Calculated properties

formula	symmetry	method	result	experimental value
AgLaTe2	P-42_1m	r2SCAN	ε_inf 8.59; lowest optical phonon frequency at Γ 36 cm^-1; highest phonon frequency 174 cm^-1	-
cubic CsK2Sb	-	r2SCAN	ε_inf 6.09	-
LiCaBi	Pnma	r2SCAN	ε_inf 10.52	-
NaAlSiO4	Pc	r2SCAN	ε_inf 2.31	-
Na2MgGeS4	I-42m	r2SCAN	ε_inf 4.48; lowest optical phonon frequency 70 cm^-1; highest zone-centre vibrational frequency including the LO shift 419 cm^-1; frequency of Na vibrating in phase with its periodic images 124 cm^-1	-
Er5Sc11O24	P-1	PBEsol	ε_inf 4.47; lowest optical phonon frequency at Γ 86 cm^-1; highest zone-centre vibrational frequency including the LO shift 682 cm^-1; mean polar phonon frequency 303 cm^-1	-
SrZnO2	Pnma	r2SCAN	ε_inf 3.88; lowest optical phonon frequency at Γ 42 cm^-1; highest zone-centre vibrational frequency including the LO shift 655 cm^-1	-
BeSnF4	P21/m	r2SCAN	ε_inf 2.52; lowest optical phonon frequency at Γ 51 cm^-1; highest zone-centre vibrational frequency including the LO shift 921 cm^-1	-
LiSbS2	R-3m	r2SCAN	ε_inf 10.02; lowest optical phonon frequency at Γ -65 cm^-1; highest zone-centre vibrational frequency including the LO shift 340 cm^-1	-
CsI2Br	Pnma	r2SCAN	ε_inf 4.10	-
Li2Si5O11	C2	r2SCAN	ε_inf 2.22	-
Bi(CO3)F	Fdd2	HSE06	ε_inf 2.24; lowest optical phonon frequency at Γ -40 cm^-1; highest zone-centre vibrational frequency including the LO shift 1583 cm^-1	-
NaGeP	R3m	r2SCAN	ε_inf 9.02; lowest optical phonon frequency 101 cm^-1; highest zone-centre vibrational frequency including the LO shift 375 cm^-1; frequency of Na vibrating in phase with its periodic images 121 cm^-1	-
TbSiBO5	P2_1/c	r2SCAN	ε_inf 3.17; lowest optical phonon frequency 95 cm^-1; highest zone-centre vibrational frequency including the LO shift 1264 cm^-1; negative-permittivity bandwidth in the 770–1250 cm⁻¹ range 1 cm^-1	-
LiRaCl3	I4/mcm	r2SCAN	ε_inf 3.12; lowest optical phonon frequency at Γ 27 cm^-1; highest zone-centre vibrational frequency including the LO shift 333 cm^-1; mean polar phonon frequency 79 cm^-1	-
Bi3CdO5I	P2_1	r2SCAN	ε_inf 5.41	-
CsHfIO6	Imma	r2SCAN	ε_inf 3.75	-
RbGeF3	P21/m	r2SCAN	ε_inf 2.35; lowest optical phonon frequency at Γ 42 cm^-1; highest zone-centre vibrational frequency including the LO shift 582 cm^-1	-
KLuS2	R-3m	r2SCAN	ε_inf 4.57	-
NaN3	Pmmn	HSE06	ε_inf 2.36; lowest optical phonon frequency at Γ 93 cm^-1; highest zone-centre vibrational frequency including the LO shift 2318 cm^-1	NaN3 (R-3m): electronic permittivity = 2.2
Sr2PbSe3	P-3m1	r2SCAN	ε_inf 6.40	-
CsNaPtP2	Cmcm	r2SCAN	ε_inf 9.41	-
RbLiHfSe3	Cmcm	r2SCAN	ε_inf 6.20; lowest optical phonon frequency 37 cm^-1; highest zone-centre vibrational frequency including the LO shift 459 cm^-1; maximum principal refractive index n_max 2.73; largest principal Born effective charge of Hf 7.52 e	-
tungstenite (WS2)	P6_3/mmc	r2SCAN	ε_inf 10.65	WS2 (3R, R3m): electronic permittivity = 6.8 (along c, 77 K, derived from reflectance at 0.83 um, liquid-nitrogen temperature)
BN	Fm-3m	r2SCAN	ε_inf 8.05; lowest optical phonon frequency at Γ -736 cm^-1; highest zone-centre vibrational frequency including the LO shift 940 cm^-1	BN (cubic, F-43m): electronic permittivity = 4.5 (300 K)
Zr3GeO8	I-42m	r2SCAN	ε_inf 4.79; lowest optical phonon frequency 134 cm^-1; highest zone-centre vibrational frequency including the LO shift 797 cm^-1; maximum principal refractive index n_max 2.22; largest principal Born effective charge of Zr 5.90 e	-
PbS	Cmcm	r2SCAN	ε_inf 11.38; lowest optical phonon frequency at Γ -29 cm^-1; highest zone-centre vibrational frequency including the LO shift 269 cm^-1	PbS (NaCl type, Fm-3m): electronic permittivity = 18.5
cristobalite-type BAsO4	I-4	r2SCAN	ε_inf 2.85; lowest optical phonon frequency 216 cm^-1; highest zone-centre vibrational frequency including the LO shift 1112 cm^-1; negative-permittivity bandwidth in the 770–1250 cm⁻¹ range 177 cm^-1	-
ordered CuTe0.5S1.5	Cc	r2SCAN	ε_inf 12.02	-
RbBF4	R3m	r2SCAN	ε_inf 1.80; lowest optical phonon frequency at Γ 65 cm^-1; highest zone-centre vibrational frequency including the LO shift 1142 cm^-1	-
YTeCl	Pmmn	r2SCAN	ε_inf 5.17	-
delafossite LaCuO2	-	HSE06	ε_inf 4.00; lowest optical phonon frequency 116 cm^-1; highest phonon frequency 697 cm^-1	-